DFT results

compound, space group, theory, result
Co2IrPd6Pt, P4/nmm, r2SCAN meta-GGA, heat of formation 0.0 eV atom⁻¹
La5Ga3Ti3O18, C2/m, HSE06 hybrid DFT, magnetization M 0.0 μB per atom